| formula | symmetry | case | functional | result |
|---|---|---|---|---|
| ordered Si0.25Ge0.75 | R3m, no. 160 | - | PET-MAD-S 1.6 (machine-learned potential) | lowest zone-center optical phonon frequency (negative if imaginary) 53.55 cm-1 |
| ScInN2 | Pmmn | -2% uniaxial strain along [001] | r2SCAN meta-GGA | lowest zone-center optical phonon frequency (negative if imaginary) 124.1 cm-1; lattice thermal conductivity at 300 K, averaged over x, y and z 14.21 W m-1 K-1; mean phonon thermal conductivity κ_ph at 300 K, excluding phonon-isotope scattering 14.22 W m-1 K-1 |
| AgCuGa2Te3S | Cm, no. 8 | +3% biaxial strain in the (001) plane | PET-MAD-S 1.6+D3(BJ) (machine-learned potential) | lowest zone-center optical phonon frequency (negative if imaginary) 50.48 cm-1 |
| TlAu2Sb | R-3m, no. 166 | - | PET-OMAD-S (machine-learned potential) | lowest zone-center optical phonon frequency (negative if imaginary) 60.67 cm-1 |
| Cs2AuAlH6 | Cm, no. 8 | - | HSE06 hybrid DFT | lowest zone-center optical phonon frequency (negative if imaginary) 31.82 cm-1 |
| CsLiZnSe2 | I-4m2 | - | PET-OMAD-S (machine-learned potential) | lowest zone-center optical phonon frequency (negative if imaginary) 59.03 cm-1; lattice thermal conductivity at 300 K, averaged over x, y and z 1.899 W m-1 K-1; phonon thermal conductivity κ_ph in the plane normal to c at 300 K 2.279 W m-1 K-1; κ_L along the c axis at 300 K 1.138 W m-1 K-1; mean phonon thermal conductivity κ_ph at 300 K, excluding phonon-isotope scattering 1.936 W m-1 K-1 |
| RbKAuP | P2_1/m, no. 11 | - | r2SCAN meta-GGA | lowest zone-center optical phonon frequency (negative if imaginary) 41.38 cm-1 |
| Cd3Hg2Zn3S8 | P3m1, no. 156 | at 3 GPa | DFT (PBEsol) | lowest zone-center optical phonon frequency (negative if imaginary) 14.78 cm-1 |